Computed values

We ran HSE06//r2SCAN+rVV10 on 4H-SiC(0001), with one H on each top Si atom, after replacing 6.1 H per nm² by Cl (0.98 nm² cell) (remark: on the hexagonally stacked one of this polytype's two terraces; r2SCAN+rVV10 missed its lab check on level shifts) and found that its E_vac(modified) − E_vac(unmodified), each relative to the potential deep in the slab is 0.71 eV.

When AlN (10-10) surface, bare before adsorption, with 2.2 × 10¹⁴ Cl atoms/cm² adsorbed (0.93 nm² cell) is calculated with RPBE//r2SCAN+rVV10, the E_vac(modified) − E_vac(unmodified), each relative to the potential deep in the slab is 1.16 eV.